According to rev-vdW-DF2, an adlayer of NiCp on Ni-terminated δ-Ni2Si(100) (axes b < a < c) (1.57 nm² cell) (remark: not checked against measurements) has a mean formation energy per adsorbate (0.6 per nm², against Ni(s), CH4(g) and H2(g)) of 4.17 eV, a mean formation energy per adsorbate (1.3 per nm², against Ni(s), CH4(g) and H2(g)) of 4.18 eV, a mean formation energy per adsorbate (2.5 per nm², against Ni(s), CH4(g) and H2(g)) of 4.54 eV, a mean formation energy per adsorbate (3.2 per nm², against Ni(s), CH4(g) and H2(g)) of 4.70 eV, a mean formation energy per adsorbate (3.8 per nm², against Ni(s), CH4(g) and H2(g)) of 5.05 eV and a mean formation energy per adsorbate (4.5 per nm², against Ni(s), CH4(g) and H2(g)) of 5.31 eV.
At the optB88-vdW//rev-vdW-DF2 level, C-adatom-covered C49-TiSi2(021) (Si-terminated, axes a < c < b) (surface cell area 1.36 nm²) (remark: not checked against measurements; lies above a mixture of thinner and denser layers in rev-vdW-DF2) shows a mean formation energy per adsorbate (4.4 per nm², against CH4(g) and H2(g)) of 1.45 eV.
At the r²SCAN+rVV10//rev-vdW-DF2 level, an adlayer of Al(CH3) on Ir(111) (1.03 nm² cell) (remark: not checked against measurements; a forced packing, past saturation) shows a mean formation energy per adsorbate (11.6 per nm², against Al(s), CH4(g) and H2(g)) of -0.92 eV.
At the optB88-vdW//rev-vdW-DF2 level, an adlayer of RuCp on Al-terminated RuAl(100) (surface cell area 1.07 nm²) (remark: not checked against measurements; at best metastable in rev-vdW-DF2; a forced packing, past saturation) shows a mean formation energy per adsorbate (4.7 per nm², against Ru(s), CH4(g) and H2(g)) of 5.74 eV.
At the rev-vdW-DF2 level, an adlayer of CHC on Co/Si-terminated CoSi2(110) (1.21 nm² cell) (remark: not checked against measurements; the surface itself rearranges) shows a mean formation energy per adsorbate (13.2 per nm², against CH4(g) and H2(g)) of 4.00 eV.
At the RPBE//rev-vdW-DF2 level, atomic O adlayer on Al-terminated Al3Ta(110) (surface cell area 1.4 nm²) (remark: not checked against measurements; the surface itself rearranges; may be far too high, as forms that rebuild the surface were set aside) shows a mean formation energy per adsorbate (21.5 per nm², against O2(g)) of -3.61 eV.
According to RPBE//rev-vdW-DF2, the NH2 adlayer on the Si-terminated Mo5Si3(110) surface (surface cell area 1.01 nm²) (remark: not checked against measurements; the surface itself rearranges) has a mean formation energy per adsorbate (9.9 per nm², against NH3(g) and H2(g)) of 0.04 eV, a mean formation energy per adsorbate (11.9 per nm², against NH3(g) and H2(g)) of 0.19 eV, a mean formation energy per adsorbate (13.9 per nm², against NH3(g) and H2(g)) of 0.39 eV and a mean formation energy per adsorbate (15.9 per nm², against NH3(g) and H2(g)) of 0.69 eV.
According to rev-vdW-DF2, the SiH* adlayer on Ni–Si-terminated NiSi(010) (cell axes b < a < c) (surface cell area 1.16 nm²) (remark: not checked against measurements) has a mean formation energy per adsorbate (0.9 per nm², against SiH4(g) and H2(g)) of -0.85 eV, a mean formation energy per adsorbate (6.9 per nm², against SiH4(g) and H2(g)) of -0.99 eV and a mean formation energy per adsorbate (13.9 per nm², against SiH4(g) and H2(g)) of -0.47 eV.
At the r²SCAN+rVV10//rev-vdW-DF2 level, a layer of adsorbed C atoms on Si-terminated ZrSi2(021) (c < a < b setting) (surface cell area 0.92 nm²) (remark: not checked against measurements; the surface itself rearranges) shows a mean formation energy per adsorbate (8.7 per nm², against CH4(g) and H2(g)) of 2.06 eV, a mean formation energy per adsorbate (10.9 per nm², against CH4(g) and H2(g)) of 2.09 eV and a mean formation energy per adsorbate (12.0 per nm², against CH4(g) and H2(g)) of 2.26 eV.
According to rev-vdW-DF2, (CH3)3CN-covered W(110) (surface cell area 1.14 nm²) (remark: not checked against measurements; the surface itself rearranges; a forced packing, past saturation) has a mean formation energy per adsorbate (4.4 per nm², against CH4(g), NH3(g) and H2(g)) of 1.73 eV.
According to RPBE//rev-vdW-DF2, an adlayer of Me-amd on Ru/Si-terminated CsCl-type RuSi(110) (0.97 nm² cell, Me-amd: N,N'-dimethylacetamidinate) (remark: not checked against measurements; the surface itself rearranges; at best metastable in rev-vdW-DF2; a forced packing, past saturation) has a mean formation energy per adsorbate (5.1 per nm², against CH4(g), NH3(g) and H2(g)) of 7.99 eV.
At the RPBE//rev-vdW-DF2 level, HCOO-covered Co(0001) (surface cell area 0.85 nm²) (remark: not checked against measurements) shows a mean formation energy per adsorbate (8.2 per nm², against H2O(g), CH4(g) and H2(g)) of 2.32 eV, a mean formation energy per adsorbate (9.4 per nm², against H2O(g), CH4(g) and H2(g)) of 2.62 eV and a mean formation energy per adsorbate (10.6 per nm², against H2O(g), CH4(g) and H2(g)) of 2.92 eV.
At the optB88-vdW//rev-vdW-DF2 level, an adlayer of SiH on Rh(111) (1.01 nm² cell) shows a mean formation energy per adsorbate (15.9 per nm², against SiH4(g) and H2(g)) of -0.69 eV.
According to rev-vdW-DF2, F-covered NiAl(110) surface with Al/Ni termination (atomic F adlayer) (surface cell area 0.94 nm²) (remark: not checked against measurements; the surface itself rearranges; at best metastable in rev-vdW-DF2) has a mean formation energy per adsorbate (12.8 per nm², against F2(g)) of -3.85 eV.
At the rev-vdW-DF2 level, CH adsorbed on Co/Si-terminated CoSi(100) (surface cell area 1.17 nm²) (remark: not checked against measurements; lies above a mixture of thinner and denser layers in rev-vdW-DF2) shows a mean formation energy per adsorbate (8.5 per nm², against CH4(g) and H2(g)) of 1.79 eV.
According to rev-vdW-DF2, an adlayer of acac on the Al/Rh-terminated RhAl(110) surface (1.01 nm² cell, acac: acetylacetonate) (remark: not checked against measurements; the surface itself rearranges) has a mean formation energy per adsorbate (4.9 per nm², against CH4(g), H2O(g) and H2(g)) of 4.83 eV.
According to RPBE//rev-vdW-DF2, N/Ti-terminated TiN(100) with an adlayer of Ti atoms (surface cell area 1.07 nm²) (remark: not checked against measurements; may include the slab's own magnetism) has a mean formation energy per adsorbate (14.0 per nm², against Ti(s)) of 0.31 eV.
According to RPBE//rev-vdW-DF2, the Mo/Si-terminated tetragonal MoSi2(110) surface with an adsorbed CHC layer (surface cell area 1.25 nm²) (remark: not checked against measurements; at best metastable in rev-vdW-DF2; lies above a mixture of thinner and denser layers in rev-vdW-DF2) has a mean formation energy per adsorbate (7.2 per nm², against CH4(g) and H2(g)) of 4.32 eV.
According to optB88-vdW//rev-vdW-DF2, the N(CH3)2 adlayer on the Si-terminated TaSi2(10-12) surface (surface cell area 1.53 nm²) (remark: not checked against measurements; the surface itself rearranges; a forced packing, past saturation; may be far too high, as forms that rebuild the surface were set aside) has a mean formation energy per adsorbate (7.9 per nm², against CH4(g), NH3(g) and H2(g)) of 2.48 eV.
At the RPBE//rev-vdW-DF2 level, an adlayer of MeCp on Al/Sc-terminated Al3Sc(111) (surface cell area 2.03 nm²) (remark: not checked against measurements) shows a mean formation energy per adsorbate (0.5 per nm², against CH4(g) and H2(g)) of 6.65 eV, a mean formation energy per adsorbate (1.0 per nm², against CH4(g) and H2(g)) of 6.72 eV, a mean formation energy per adsorbate (1.5 per nm², against CH4(g) and H2(g)) of 6.78 eV and a mean formation energy per adsorbate (2.0 per nm², against CH4(g) and H2(g)) of 6.88 eV.
According to r²SCAN+rVV10//rev-vdW-DF2, an adlayer of CN on Al/Co-terminated CoAl(110) (0.91 nm² cell) (remark: not checked against measurements; the energy of spin polarization is rev-vdW-DF2's; may be far too high, as forms that rebuild the surface were set aside; the slab's lower magnetic state isn't used) has a mean formation energy per adsorbate (12.1 per nm², against CH4(g), NH3(g) and H2(g)) of 3.15 eV.
At the rev-vdW-DF2 level, CN/γ-TiAl(110) (Al-terminated) (surface cell area 1.37 nm²) (remark: not checked against measurements) shows a mean formation energy per adsorbate (0.7 per nm², against CH4(g), NH3(g) and H2(g)) of 1.34 eV and a mean formation energy per adsorbate (2.9 per nm², against CH4(g), NH3(g) and H2(g)) of 1.21 eV.
At the optB88-vdW//rev-vdW-DF2 level, atomic Cl adlayer on Al-terminated Al3Ti(110) (surface cell area 1.4 nm²) (remark: not checked against measurements; the surface itself rearranges; at best metastable in rev-vdW-DF2; may be far too high, as forms that rebuild the surface were set aside) shows a mean formation energy per adsorbate (8.6 per nm², against Cl2(g)) of -2.31 eV.
According to rev-vdW-DF2, NH2-covered Ru(10-11) (surface cell area 0.93 nm²) has a mean formation energy per adsorbate (15.1 per nm², against NH3(g) and H2(g)) of 0.01 eV.